[PBE0] Hf3TiO8 in Pm: calculated width of the largest electronic gap close to EF = 4.740 eV, calculated highest occupied to lowest unoccupied eigenvalue gap = 4.740 eV
[HSE03] AgIn8 in #139, (110) surface plane, d_slab = 13.9 Å: N(E) within ~0.2 eV of EF = 0.388 states/eV per atom
[DFT-HSE06] MgCd2HgTe4 in #121, neutral antisite Hg on the Mg sublattice (Hg_Mg), 40-atom host supercell: mean radial displacement of the defect's first coordination shell (positive outward) = 0.038 Å, max. displacement of host atoms = 0.038 Å
[r2SCAN+D3(BJ)-ATM] La3Pd2Ag in #167, (11-20) surface plane, d_slab = 11.5 Å: N(E) within ~0.2 eV of EF = 0.963 states/eV per atom